{"formula": "Si(111) with a single hydrogen atom chemisorbed on each first-layer silicon atom", "case": "etch step (*Si)GeH2F → *SiF + GeH2(g) (GeH2 leaving), 1.15 nm² cell", "xc": "r2SCAN+rVV10", "remark": "the saddle covers only part of the step", "outward dipole moment of the cell at the TS relative to the unreacted surface [e Å]": 0.13, "partial atomic charge (Hirshfeld) of the reacting Si in the transition structure [e]": 0.11, "partial atomic charge (Hirshfeld) of the reacting Ge in the transition structure [e]": 0.24, "partial atomic charge (Hirshfeld) of the reacting F in the transition structure [e]": -0.14}